According to PET-OMat-S (machine-learned potential), a neutral Si-on-Pt antisite (site 2 of 3) in Ca2ScPt4Si3 [C222] (30-atom cell, from the pure elements) has a defect formation energy of 1.42 eV.

At the r2SCAN meta-GGA level, a (10-10) slab of Ti3Co2Al3 [P-62m] (film 11.6 angstroms in thickness) shows a calculated band gap of 0.00 eV.

At the r2SCAN meta-GGA level, a (0001) slab of Y2Pt6Si [R-3m] (film 5.8 angstroms in thickness) shows a work function of 4.73 eV.

According to r2SCAN meta-GGA, the (100) surface of IrAlO4 [Cmmm] (6.2 Å film) (remark: doubtful) has a mean distance to the nearest neighbour of 1.842 Å.

According to PET-MAD-S 1.6 (machine-learned potential), a neutral calcium-on-lanthanum antisite in CaLa2Cu2Al7 [C2/m] (vs. pure elements, 36 atoms/cell) has a defect formation energy of 0.38 eV.

According to GGA-PBEsol, a (11-20) slab of Sc6TeO12 [R-3] (film 9.2 angstroms in thickness) has a calculated band gap of 3.22 eV.

According to optB88-vdW, Y3Rh2AgIn3 [P-62m] has a density of states within about 0.4 eV of the Fermi level of 0.615 states/eV per atom.

At the PBEsol+D3(BJ) level, a calcium dopant on a potassium site in KAuH3 [I4/mmm] (1 of 8 replaced) (remark: doubtful) shows a net spin moment of the cell of 0.000 μB and a largest spin moment on one atom of 0.000 μB.

At the PBEsol+D3(BJ) level, neutral interstitial helium in UIrSi [Pnma] (vs. pure elements, 24 atoms/cell) (remark: doubtful: it includes the strain energy of another functional's geometry) shows a defect formation energy of 2.56 eV.

At the HSEsol level, a (101) slab of Hg2SiS4 [I-42m] (film 15.1 angstroms in thickness) shows a calculated band gap of 2.36 eV.

According to r2SCAN meta-GGA, a (001)-oriented film of Ir2O2F3 (film thickness ~11 Å, plane indexed on the ordered lattice) has a work function of 6.32 eV.

At the optB88-vdW level, a (10-11) slab of SrMn2F6 [P-31m] (film 7.0 angstroms in thickness) shows a largest spin moment on one atom of 4.616 μB.

According to GGA-PBEsol, the (100) surface of BaCuCrAs2 [I-4m2] (8.1 Å film) has a net moment of 0.60 μB/atom.

According to OFR2, YHfNi2Al4 [Amm2] has a density of states within about 0.2 eV of the Fermi level of 0.280 states/eV per atom.

At the r2SCAN meta-GGA level, galaxite (MnAl2O4) (remark: not the ground state) shows a net moment of 0.71 μB/atom.

According to r2SCAN meta-GGA, CaCoNiGe2 [I-4m2] has a lattice constant a of 4.025 Å and a lattice constant c of 10.07 Å.

At the PBEsol+DMFT level, β-MnB4O7 shows a largest lasting moment of a d shell in the paramagnet of 4.870 μB and a largest instantaneous moment of a d shell of 4.882 μB.

According to r2SCAN meta-GGA, Zn substituting for Tl in BaTlAs [P3m1] (1 in 9) has a substitution energy of 0.69 eV.

At the HSE06 hybrid DFT level, a (100) slab of CaNi2Ga2 [I4/mmm] (film 6.1 angstroms in thickness) (remark: doubtful) shows a work function of 3.88 eV.

According to rev-vdW-DF2, a (0001) slab of Pt7Ag2 [P-31m] (film 20.7 angstroms in thickness) has a density of states within about 0.2 eV of the Fermi level of 1.165 states/eV per atom.

At the r2SCAN meta-GGA level, Mg3CdAsSe2I [P1] shows a volume of 29.2 Å³/atom.

According to GGA-PBEsol, a (110) slab of MnRuCoGa [F-43m] (film 6.1 angstroms in thickness) has a net moment of 0.83 μB/atom.

According to GGA-PBEsol, neutral interstitial hydrogen in TiWMn4 [F-43m] (24-atom supercell) has a density of states within about 0.4 eV of the Fermi level of 1.343 states/eV per atom.

According to GGA-PBEsol, a phosphorus dopant on a selenium site (site 1 of 2) in a sheet of Ge4SSe2Te (1 of 8 replaced) has a work function of 4.55 eV.

According to GGA-PBEsol, the (100) surface of Ni3Cu2Ga [Cmmm] (7.3 Å film) has a density of states within about 0.2 eV of the Fermi level of 0.756 states/eV per atom.

At the HSE06 hybrid DFT level, a (11-20) slab of LaAg2Sn [P63/mmc] (film 11.9 angstroms in thickness) shows a work function of 3.70 eV.

According to r2SCAN meta-GGA, the (101) surface of Nb4BSi [P4/mcc] (7.6 Å film) has a mean distance to the nearest neighbour of 2.353 Å, a distance between the film's outermost nuclei of 6.130 Å and a shortest distance between two atoms of 1.928 Å.

At the SevenNet-0 (machine-learned potential) level, CaScTiPt2 [I-4m2] shows an energy of formation of -0.90 eV/atom.

According to r2SCAN meta-GGA, the (010) surface of Ga2Ge2O7 [P21/c] (9.7 Å film) has an electron affinity of 5.49 eV.

According to HSE06 hybrid DFT, Ba substituting for Sr in SrCuW2O8 [P-1] (1 in 4) has a calculated gap between filled and empty levels of 3.118 eV, a net spin moment of the cell of 4 μB and a largest spin moment on one atom of 0.767 μB.

At the GGA-PBEsol level, a ruthenium dopant on an iron site in FeCoAs [P-62m] (1 of 9 replaced) shows a lattice constant a of 5.885 Å, a lattice constant c of 3.570 Å, a mean distance from the doped site to its 11 nearest neighbours of 2.649 Å and a change in volume per atom of 1.043 %.

According to DFT-LDA, Fe6Co5Ni [P-3m1] has a net moment of 2.11 μB/atom.